When S on the Sc site at the coincidence interface between Al3Sc(111) and Ta-terminated TaN(0001) in the WC structure (interfacial solute density of one atom per 0.87 nm², 1:4 surface cells in coincidence at 0°, TaN side strained by -1.6% and -1.6%) is calculated with r2SCAN (remark: not checked against measurements; an idealized interface, with no sites tried inside the TaN), the segregation energy at the most stable site, relative to a substitutional site in bulk Al3Sc (negative = favorable segregation) is -1.47 eV.
We ran r2SCAN on Cl substituting for Al at the coincidence interface of Al3Sc(111) with Si-terminated 3C-SiC(111) (most open Al site, solute density 1/1.16 nm⁻², coincidence cell 4:13, twist 13.9°, ε(SiC) = 4.1%, 4.1%) (remark: not checked against measurements; an idealized interface, with no sites tried inside the SiC) and found that its segregation energy relative to a substitutional site in bulk Al3Sc (negative = favorable segregation) is -1.30 eV.
When substitutional Si on the Al site at the Al3Sc(111)/Ru(0001) coincidence interface (one solute per 0.87 nm² of interface, lattice-matched at 3:13 surface cells with a 16.1° twist, mismatch strain of 2.7% and 2.7% taken up by Ru) is calculated with RPBE (remark: not checked against measurements; an idealized interface, with no sites tried inside the Ru), the segregation energy at the most stable site, relative to a substitutional site in bulk Al3Sc (negative = favorable segregation) is -0.39 eV.
When Ru_Sc at the Σ5 (310)[001] STGB in L1₂ Al3Sc (solute concentration at the boundary of 1 atom/1.06 nm²) is calculated with PBEsol (remark: not checked against measurements; the solute relaxes over 1 Å off that site), the segregation energy at the most stable site, relative to a substitutional site in bulk Al3Sc (negative = favorable segregation) is -0.97 eV.
We ran RPBE on substitutional Al on the Sc site at the Al3Sc(111)/Ti(0001) coincidence interface (one antisite per 0.87 nm² of interface, 1:4 surface-cell match, rotation angle 0°, Ti under -1.6% and -1.6% in-plane strain) (remark: not checked against measurements; an idealized interface, with no sites tried inside the Ti) and found that its segregation energy at the most stable site, relative to a substitutional site in bulk Al3Sc (negative = favorable segregation) is -1.34 eV.
We ran r2SCAN on Ti substituting for Al at the coincidence interface of Al3Sc(111) with O-terminated α-quartz SiO2(0001) (substituting on the most compressed Al site, one solute atom per 0.87 nm², matched at 3:4 surface cells, rotated by 30°, SiO2 strained by 1.7% and 1.7%) (remark: not checked against measurements; an idealized interface, with no sites tried inside the SiO2; the partner has distorted; a lower structure may exist) and found that its segregation energy relative to a substitutional site in bulk Al3Sc (negative = favorable segregation) is -0.57 eV.
When Cu_Sc substitutional defect at the coincidence-site interface of Al3Sc(111) and TiN(111), the latter N-terminated (most open Sc site, solute density 1/0.87 nm⁻², coincidence cell 1:4, twist 0°, ε(TiN) = -3.4%, -3.4%) is calculated with r2SCAN (remark: not checked against measurements; an idealized interface, with no sites tried inside the TiN), the segregation energy relative to a substitutional site in bulk Al3Sc (negative = favorable segregation) is -0.47 eV.
When Cl substituting for Sc at the coincidence interface of Al3Sc(111) with two sheets of graphene (one solute atom per 0.87 nm², matched at 3:16 surface cells, rotated by 30°, graphene strained by 1.8% and 1.8%) is calculated with RPBE+D4 (remark: not checked against measurements; an idealized interface, with no sites tried inside the graphene; the solute relaxes over 1 Å off that site), the segregation energy at the most stable site, relative to a substitutional site in bulk Al3Sc (negative = favorable segregation) is -2.09 eV.
We ran r2SCAN on S substituting for Al at the metastable form of the coincidence interface of Al3Sc(111) with N-terminated wurtzite AlN(000-1) (one solute atom per 1.16 nm², matched at 4:13 surface cells, rotated by 13.9°, AlN strained by 3.2% and 3.2%) (remark: not checked against measurements; an idealized interface, with no sites tried inside the AlN; the clean interface may be only metastable; the solute relaxes over 1 Å off that site) and found that its segregation energy at the most stable site, relative to a substitutional site in bulk Al3Sc (negative = favorable segregation) is -2.28 eV.